Calculated properties

compound & case & theory & remark & log10 of the uptake rate ratio of Ru(0001) to TiO$_{2}$ at 150 °C & log10 of the uptake rate ratio of Ru(0001) to TiO$_{2}$ at 250 °C \\
\hline
bare Ru(0001) versus amorphous TiO2 with 4.1 OH per nm² & initial uptake of tricarbonyl(trimethylenemethane)ruthenium after the inhibitor butylphosphonic acid (100 Pa; a full layer wherever it stays), precursor at 10 Pa & transition-state theory on rev-vdW-DF2//r2SCAN+rVV10 (no better than guessing on published processes) & this method missed its lab check on sticking probabilities; first steps on ideal surfaces, not a film's selectivity; one patch of a glass that a learned potential made; this approach missed its lab check on selectivity; uptake on Ru(0001) is rough; uptake on TiO2 may be too high & -52.4 & -42.5 \\